{"formula": "α-cristobalite SiO2(101) with 4.9 single silanols per nm²", "case": "etch step (*O)3HfF + HF(g) → (*O)2HfF2···*OH (HF adding across the Hf-O back bond; Hf in place of the reacting Si atom), 1.63 nm² cell", "xc": "r2SCAN+rVV10", "remark": "charges from the smooth valence density", "q_Bader(TS) summed over the atoms from the gas [e]": -0.04, "total Bader charge Q of the gas-derived atoms in the adsorbed-product structure [e]": -0.03}